cubic Cs₂RbFeF₆ (space group Fm3̄m), neutral point defect Rbᵢ, supercell size: 30 atoms, reference: pure elements
functional: r²SCAN
E_form: 1.3 eV

hexagonal ScPtNiGa (space group P6̄m2)
functional: GGA-PBEsol
average volume per atom: 15 Å³/atom

orthorhombic ordered GaP₀.₄As₀.₆ (space group Imm2)
functional: mBEEF
hole eff. mass (directional harmonic avg.): 0.181 mₑ

tetragonal Ru₂CoAl₂ (space group I4/mmm), (001) surface plane, 21.1 Å thick
functional: HSE
net magnetic moment μ: 0.6 μB/atom

tetragonal SiS2 (space group I-42d), Sb substituting for Si, 1 in 8
functional: PBEsol+D3(BJ)
remark: doubtful: the moment doesn't fit the electron count, so bands are partly filled on this k-mesh
net magnetic moment of the simulation cell (spin only): 0.780 μ_B
largest single-site spin moment (m_max): 0.088 μ_B

Mn3Sn2, (10-11) film, about 9 Å thick, with Si for the outermost Sn
functional: GGA-PBEsol
remark: doubtful
N(E) within ~0.2 eV of EF: 0.910 states/eV per atom
spin polarization near EF: -9.65 %
largest single-site spin moment (m_max): 2.718 μ_B

tetragonal WNi₂Cu (space group P4/mmm), (110) surface plane, 7.5 Å thick
functional: MS0
WF: 4.7 eV

NbV4Mn5 (space group P4/mmm), (101) surface, 11.3 Å film
functional: HSE
N(E) within ~0.2 eV of EF: 0.332 states/eV per atom

tetragonal CaZrP (space group P4/nmm), (100) surface plane, 10.2 Å thick
functional: mBEEF
N(E) within ~0.2 eV of EF: 0.556 states/eV per atom

tetragonal Sc₂MoO₆ (space group P4₂/mnm), (001) surface plane, 13.9 Å thick
functional: HISS
remark: doubtful: it includes the strain energy of another functional's geometry
surface energy σ: 1.5 J/m²

monoclinic HfPd₅Cu₂ (space group C2/m), neutral point defect V(Pd) (next to 4 Hf and 8 Pd), supercell size: 32 atoms, reference: pure elements
functional: r2SCAN+SOC
remark: doubtful: it includes the strain energy of another functional's geometry
E_form: 2.1 eV

trigonal Hf₂ZrS₃Se₃ (space group P31m), neutral point defect V(Se), calculated in a cell of 27 atoms
functional: r2SCAN+D3(BJ)
average outward displacement of the defect's nearest neighbors: 0.314 Å
maximum host-atom displacement Δr_max: 0.318 Å

orthorhombic SrAs (space group Immm), neutral point defect Asᵢ, calculated in a cell of 32 atoms
functional: mBEEF
calculated maximum gap around the Fermi energy: 0.238 eV
calculated electronic gap between occupied and empty levels: 0.000 eV

GaNbO4 (space group I41md), neutral Ga vacancy, 36-atom cell
functional: optPBE-vdW
calculated electronic gap between occupied and empty levels: 0.027 eV

tetragonal Tl₆SI₄ (space group P4/mnc), point defect Cd(Tl) (site 1 of 2), site fraction 1/24
functional: SOGGA
remark: doubtful: it includes the strain energy of another functional's geometry
energy of substitution: 1.1 eV

WMo3Se6Te2 (space group Cm)
functional: HSE06+D3(BJ)
calculated maximum gap around the Fermi energy: 1.195 eV
calculated electronic gap between occupied and empty levels: 1.195 eV

rhombohedral PtPd₂Ni₄ (space group R3m)
functional: r2SCAN+rVV10
net magnetic moment μ: 0.6 μB/atom

tetragonal BaCaZn (space group P4/nmm), (100) surface plane, 9.6 Å thick
functional: r²SCAN
remark: doubtful
N(E) within ~0.2 eV of EF: 1.006 states/eV per atom

trigonal ordered Hf₀.₂₅Zr₀.₇₅Se₁.₅Te₀.₅ (space group P3m1), neutral point defect Teᵢ, supercell size: 36 atoms, reference: pure elements
functional: optB88-vdW
remark: doubtful: it includes the strain energy of another functional's geometry
E_form: 2.6 eV

Sr₂Ag₂Ge, (010) slab, film thickness ~12 Å, plane indexed on the ordered lattice
functional: GGA-PBEsol
lattice parameter a: 8.542 Å
unit-cell edge length b: 11.52 Å
avg. NN distance rNN: 2.885 Å
geometric thickness (center to center of the outermost atoms): 10.64 Å

rhombohedral AuSn₂Sb (space group R3m), (112̄0) surface plane, 4.1 Å thick
functional: GGA-PBEsol
surface energy σ: 0.5 J/m²

rhombohedral MgZn₆S₇ (space group R3m), neutral point defect V(Zn) (site 3 of 6), calculated in a cell of 42 atoms
functional: HSE
remark: doubtful: the moment doesn't fit the electron count, so bands are partly filled on this k-mesh
calculated maximum gap around the Fermi energy: 2.824 eV
calculated electronic gap between occupied and empty levels: 0.000 eV
net magnetic moment of the simulation cell (spin only): 1 μ_B
largest single-site spin moment (m_max): 0.382 μ_B

Hf4ZrC5 (space group I4/m), (110) surface, 5.2 Å film
functional: HSE
remark: doubtful
WF: 3.8 eV

rhombohedral MnCr₂SnO₆ (space group R3), point defect Bi(Mn), site fraction 1/4
functional: GAM
net magnetic moment of the simulation cell (spin only): 9.999 μ_B
largest single-site spin moment (m_max): 4.509 μ_B